| compound | space group | theory | ΔHf [eV atom⁻¹] | lab value |
|---|---|---|---|---|
| Al2Ti2O7 | Cm | r2SCAN meta-GGA | -3.27 | - |
| Zr2WNi9 | P-4m2 | r2SCAN meta-GGA | -0.22 | - |
| almandine garnet Fe3Al2Si3O12 | - | r2SCAN+U | -2.71 | formation enthalpy -5260.6 kJ/mol (almandine, 298 K) |
| LiSrP | P63/mmc | HSE06 hybrid DFT | -1.09 | - |
| MnCoGe | Ima2 | r2SCAN meta-GGA | -0.24 | - |
| Li4PdPt2O8 | C2/m | r2SCAN meta-GGA | -1.26 | - |
| Nd2O2(O2) | C2/m | r2SCAN meta-GGA | -3.01 | - |
| Ra2BaAg3P3 | P-62m | r2SCAN+rVV10 | -0.80 | - |
| LiInTeSe | I212121 | r2SCAN+rVV10 | -0.88 | - |
| CsLiF2 | Pnma | r2SCAN meta-GGA | -2.98 | - |
| Zn3As2 | P-4m2 | HSE06 hybrid DFT | -0.20 | Zn3As2 (phase not stated): formation enthalpy -32.2 kcal/mol (298 K) |
| NaClF2 | R-3m | r2SCAN meta-GGA | -1.74 | - |